Computed values

Calculations on Sn substituting for Al in CuZn2AlTe4 [I-42m] (1 in 5) with r2SCAN+rVV10 yield a net magnetic moment of the simulation cell (spin only) of 1 μB and a maximum spin magnetic moment on a single atom of 0.131 μB.

Calculations on the point defect Re_Si in hexagonal SiO₂ [P6₃22, hexagonal] (25% Re) with GGA-PBEsol yield a net magnetic moment of the simulation cell (spin only) of 1 μB.

Calculations on Fe substituting for Cu in CuMnBr6 [C2/m] (1 in 4) with rVV10 yield a net magnetic moment of the simulation cell (spin only) of 13.43 μB and a maximum spin magnetic moment on a single atom of 3.506 μB.

Calculations on the point defect Zn_Fe (site 2 of 2) in triclinic HFeO₂ [P1, triclinic] (1 in 16) with r2SCAN+rVV10 (remark: doubtful) yield a net magnetic moment of the simulation cell (spin only) of 4 μB.